Simulation summary

O vacancy with added H near the amorphous La₂O₃/amorphous SiO₂ interface (2.4 Å into the amorphous La2O3 from interface 1) was studied in r²SCAN (remark: one site in one model; the glass itself may hold the carrier; the same calculation in HSE06 missed its lab check), where its +1/0 trap level above the valence band edge of amorphous La₂O₃ equals 3.29 eV.